{"formula": "trigonal Mn3ZnS4", "sg": "P-3m1", "case": "at 1.5 GPa", "xc": "PBE", "cell parameter a [Å]": 3.570, "cell length c [Å]": 11.84, "volumetric mass density [g cm⁻³]": 4.554, "average nearest-neighbor distance ⟨dNN⟩ [Å]": 2.529, "Zn-site bond length averaged over the 6 nearest neighbours [Å]": 2.536}
{"formula": "hexagonal LiCs5Te3", "sg": "P-62m", "case": "at 2 GPa", "xc": "PBE", "volume per atom [A^3/atom]": 45.3}
{"formula": "orthorhombic GaIn2AsSb2", "sg": "Imm2", "xc": "r²SCAN", "remark": "without LO-TO splitting", "highest Γ-point phonon frequency [cm⁻¹]": 223}
{"formula": "YScAlN3", "sg": "P3m1", "xc": "PET-MAD-S 1.6 (machine-learned potential)", "incompressibility [GPa]": 189}
{"formula": "orthorhombic NbZr3O8", "sg": "Pmm2", "xc": "PBEsol", "volume per atom [A^3/atom]": 10.9}
{"formula": "14H-SiC", "measured": "SiC (cubic, F-43m): smallest direct gap 6.0 eV (300 K)", "xc": "HSEsol", "theoretical minimum direct band gap [eV]": 3.878}
{"formula": "ScPb2TaO6", "sg": "Amm2", "case": "+2.4% biaxial strain in the (010) plane", "xc": "rev-vdW-DF2", "theoretical minimum direct band gap [eV]": 3.045}
{"formula": "trigonal ordered W0.5Mo0.5Se0.25Te1.75", "sg": "P3m1", "case": "+1.2% shear strain between [1-100] and [0001]", "xc": "rev-vdW-DF2", "average nearest-neighbor distance ⟨dNN⟩ [Å]": 2.709, "smallest first-neighbour distance of tellurium [Å]": 2.731, "longest Te–neighbour distance in the first coordination sphere [Å]": 2.747}
{"formula": "hexagonal ZnPbS2", "sg": "P-6m2", "xc": "rVV10", "cell parameter a [Å]": 3.931, "cell length c [Å]": 16.94, "volumetric mass density [g cm⁻³]": 4.934, "average nearest-neighbor distance ⟨dNN⟩ [Å]": 2.497}
{"formula": "Ge3Si3P4As2", "case": "atomically thin sheet, +4% biaxial strain in its plane", "xc": "PET-OMat-S+D3(BJ) (machine-learned potential)", "E(ε) − E(0) [meV/atom]": 27.48, "mean in-plane 2D stress (positive = tensile) [N/m]": 3.246}
{"formula": "monoclinic SnCuAg2", "sg": "C2/m", "case": "at 0.5 GPa", "xc": "PBEsol", "volume per atom [A^3/atom]": 17.2}
{"formula": "orthorhombic Sn2Zn2Au", "sg": "Ccc2", "case": "+1.5% uniaxial strain along [010]", "xc": "PBE+D3(BJ)", "theoretical band-gap energy [eV]": 0.00}
{"formula": "orthorhombic ordered Zr0.25Ti0.75Si2", "sg": "Amm2", "xc": "PBEsol", "remark": "doubtful: it includes the strain energy of another functional's geometry", "formation energy per atom [eV atom⁻¹]": -0.67}
{"formula": "tetragonal ZrPbO3", "sg": "P4mm", "case": "+2.4% biaxial strain in the (100) plane", "xc": "PBE", "remark": "doubtful", "directional harmonic mean hole mass ⟨1/mh*⟩⁻¹ [m₀]": 0.586}
{"formula": "hexagonal ordered Si0.5Ge0.5", "sg": "P6_3/mmc", "xc": "PBE+SOC", "formation energy per atom [eV atom⁻¹]": 0.35}
{"formula": "InGaPAs", "sg": "Pmm2", "xc": "PBE0", "theoretical band-gap energy [eV]": 1.54}